DFT results

formula  theory  calculated smallest direct band-gap energy Eg,dir [eV]  calculated density [g cm⁻³]  energy above the convex hull of competing phases [meV/atom]
α-LiFeO2-type LiInO2  r2SCANh  4.10  5.91  -43